DFT results

We ran GGA-PBE on L11 CuNi [No. 166] and found that its volume is 11.3 Å³ per atom.
We ran r²SCAN on a two-dimensional (2D) nanosheet of SnHf2S3Se3 (biaxial strain ε_∥ = +1.5%) and found that its computed smallest direct gap is 1.211 eV.
When cubic MnCa3O4 [No. 221] is calculated with MACE-MPA-0 (machine-learned potential), the elastic Debye temperature is 631.7 K.
We ran GGA-PBEsol on tetragonal CSi7 [No. 115] and found that its volume is 17.3 Å³ per atom.